Computed values

Crystal	Symmetry	Theory	Shortest C–O distance [angstrom]	Shortest Tl–O distance [angstrom]
Tl2C2O4	P21/c, no. 14	r²SCAN+rVV10	1.26	2.67